Calculated properties

Within vdW-DF, Mg3Sr (Fm-3m) is found to have a cell volume per atom of 29.0 Å³/atom.
ZrSSe (P21/m, no. 11) was studied in rVV10, where its cell volume per atom equals 24.7 Å³/atom.